Computed values

Calculations on the vapor-phase ligand metathesis of Ga(C2H5)2(CH3) with Al(CH3)3 giving Ga(C2H5)(CH3)2 and Al(C2H5)(CH3)2 with CCSD(T)//ωB97X-D3(BJ) (remark: not checked against measurements) yield a reaction enthalpy at 298 K of 4.4 kJ/mol.
Calculations on the gas-phase ligand exchange Ni(dmap)2 + Si2H6 → NiH(dmap) + CH3N(CH3)CH2CH(CH3)OSiH2SiH3 (dmap: 1-dimethylamino-2-propoxide) with PW6B95-D3(BJ)//ωB97X-D3(BJ) (remark: not checked against measurements) yield a reaction enthalpy at 298 K of 81.0 kJ/mol.